{"formula": "Nb2W3Co4", "sg": "P-3m1, #164", "xc": "DFT-r2SCAN", "DOS within ~0.2 eV of EF [states/eV per atom]": 0.626, "degree of spin polarisation around EF [%]": 2.93, "highest spin magnetic moment among all atomic sites [μB]": 1.813}
{"formula": "IrRh2Pt", "sg": "I-4m2, #119", "xc": "r2SCAN+SOC", "DOS within ~0.2 eV of EF [states/eV per atom]": 1.237, "average Fermi velocity [10⁵ m/s]": 3.879}
{"formula": "Ir2In2B", "sg": "Immm, #71", "case": "at 4.5 GPa", "xc": "DFT-HSE06", "DOS within ~0.2 eV of EF [states/eV per atom]": 0.266}
{"formula": "BaZnGa", "sg": "P63/mmc", "xc": "AM05", "DOS within ~0.2 eV of EF [states/eV per atom]": 0.866}
{"formula": "MnCo2Pb", "sg": "Fm-3m, #225", "xc": "DFT-PBEsol", "DOS within ~0.2 eV of EF [states/eV per atom]": 0.377, "average Fermi velocity [10⁵ m/s]": 5.160, "degree of spin polarisation around EF [%]": 61.32, "arithmetic mean of the Voigt and Reuss shear moduli [GPa]": 67.75, "Hill-averaged Young's modulus [GPa]": 179.8, "C11 [GPa]": 229.1}
{"formula": "TiPd7", "sg": "Fm-3m", "case": "-1.5% biaxial strain in the (001) plane", "xc": "HISS", "DOS within ~0.2 eV of EF [states/eV per atom]": 0.483, "energy relative to the unstrained structure [meV atom⁻¹]": 4.587, "mean in-plane stress (negative in compression) [GPa]": -3.199}
{"formula": "MnGaSi", "sg": "I4/mmm", "xc": "WC", "DOS within ~0.2 eV of EF [states/eV per atom]": 0.612}
{"formula": "RuIrNiAl3", "sg": "P3m1, #156", "xc": "HSE12s", "DOS within ~0.2 eV of EF [states/eV per atom]": 0.334}
{"formula": "La2AlCd", "sg": "P4/mmm", "case": "on the lattice of La2InCd", "xc": "DFT-r2SCAN", "DOS within ~0.2 eV of EF [states/eV per atom]": 0.702, "average Fermi velocity [10⁵ m/s]": 3.028}
{"formula": "ScAuZn2", "sg": "I4/mmm, #139", "case": "on the lattice of ScIrZn2", "xc": "DFT-r2SCAN", "DOS within ~0.2 eV of EF [states/eV per atom]": 0.426, "average Fermi velocity [10⁵ m/s]": 4.883, "isotropically averaged Drude plasma energy [eV]": 4.638, "free-carrier plasma energy in the ab plane [eV]": 4.561, "free-carrier plasma energy in the c direction [eV]": 4.790, "(ρλ)_avg over directions [10⁻¹⁶ Ω m²]": 13.84}
{"formula": "Ag2GaSn", "sg": "P4/mmm, #123", "xc": "r2SCAN+SOC", "DOS within ~0.2 eV of EF [states/eV per atom]": 0.303, "average Fermi velocity [10⁵ m/s]": 12.27}
{"formula": "Pt2CuGa", "sg": "Pmmm", "xc": "DFT-r2SCAN", "DOS within ~0.2 eV of EF [states/eV per atom]": 0.243, "average Fermi velocity [10⁵ m/s]": 8.951, "isotropically averaged Drude plasma energy [eV]": 6.669, "(ρλ)_avg over directions [10⁻¹⁶ Ω m²]": 11.35}